{"compound": "B–O scission in [BF(OH)2-OH]⁻(aq) by HF(aq)", "system": "3 additional explicit water molecules, 1 M etchant, dissociative pathway", "method": "PBE0-D3(BJ)/SMD//B3LYP-D4", "remark": "this method missed its lab check", "overall free-energy barrier ΔG‡ (25 °C, largest climb from the reactants or any earlier minimum) [kJ/mol]": 38.2, "log10 of the Eyring rate constant per bond (s⁻¹) at 25 °C and 1 M etchant": 6.1}
{"compound": "freestanding (111)-oriented HfO2 thin film 5 cation layers thick, cut from the ferroelectric orthorhombic Pca2_1 phase", "system": "ε_biaxial = -3%, bare slab, polar axis ∥ [001], +/− faces defined by as-cut P", "method": "r²SCAN+rVV10", "remark": "not checked against measurements", "in-plane stress along the 6.89 Å cell edge in the bulk crystal at the same strain (tensile positive) [GPa]": -13.88, "in-plane normal stress of the equally strained bulk transverse to the 6.89 Å lattice vector (positive in tension) [GPa]": -15.97, "absolute value of the bulk shear stress τ_xy at the film's strain (x along the 6.89 Å lattice vector, z along the film normal) [GPa]": 1.22}
{"compound": "organosilicate glass (SiCOH) with two methyl groups to three Si (modelled as Si27C18O45H54)", "system": "reaction Si-O + HCl → Si-Cl + H-O of one molecule with one Si-O bond, at one 1.62 Å bond picked as typical, with the attacked Si bonded to 3 O and 1 C, and the leaving O to 2 Si at an angle of 150° to the bond", "method": "PBE0-D3(BJ) on r²SCAN+rVV10 geometries", "remark": "not checked against measurements; the glass is a bond-switching model", "energy of the unreacted molecule adjacent to the bond vs. the isolated molecule and guest-free glass [eV]": -0.38}
{"compound": "one Li atom on a free-standing pristine HfSe2 monolayer with the octahedral 1T structure", "method": "rev-vdW-DF2 on r²SCAN+rVV10 geometries", "remark": "not checked against measurements; may not be converged", "through-sheet diffusion barrier from where the atom lands [eV]": 2.97}
{"compound": "amorphous In-Zn-O with In:Zn = 1:1", "system": "In atom (with a share of the trapped electrons; neighbours O at 2.10, 2.27 and 2.35 Å; H at 2.28 Å; nearest metal In at 2.92 Å; 1.86 Å from the defect) at an O vacancy holding one H (charge -1; as H on metal; the missing O was bonded to 4 In; nearest metals In at 1.9 Å, In at 2.1 Å, In at 2.3 Å, In at 2.6 Å and Zn at 3.1 Å)", "method": "r2SCAN meta-GGA", "remark": "such values missed their lab check, which had only other elements; a learned potential made the glass; it may ionize in a larger cell; metals trap two of the electrons, and in HSE06 such forms are almost never as stable as charge +1", "¹¹⁵In nuclear quadrupole coupling constant (C_Q) [MHz]": -354, "EFG tensor asymmetry": 0.85}
{"compound": "SiCl2SiCl3 on the Si-terminated (10-12) surface of NbSi2", "method": "rev-vdW-DF2", "smallest bond length between Si of the adsorbate and Nb of the surface [Å]": 2.65, "nearest-neighbour distance from adsorbate Si to surface Si [Å]": 2.86, "d_max(Cl-Si) within the adsorbate [Å]": 2.14, "Si–Si bond length in the adsorbate [Å]": 2.37}
{"compound": "NH3* + Br* → NH2* + HBr* on TiN(100) (N/Ti termination)", "method": "RPBE//rev-vdW-DF2", "remark": "freeing the products takes more than this barrier; a lower minimum lies just before the saddle; no saddle was found on the path; a reactant or product has no intact minimum", "proposed-path barrier height with the reactants adsorbed far apart as the zero of energy [eV]": 1.96}
{"compound": "the first transition state in the aqueous cleavage of the Si-N bond of Si(NH2)3-NHSiF3 (a cluster model of silicon nitride) by F⁻", "system": "3 further explicit waters, etchant at 1 mol/L, associative path; at this point: Si-F forms", "method": "B3LYP-D4/C-PCM", "r(Si–N_leaving) [Å]": 1.788, "imaginary frequency (absolute value) [cm^-1]": 132, "Si-F distance (forming bond) [Å]": 2.330, "∠(forming bond, bond to LG) [degrees]": 179}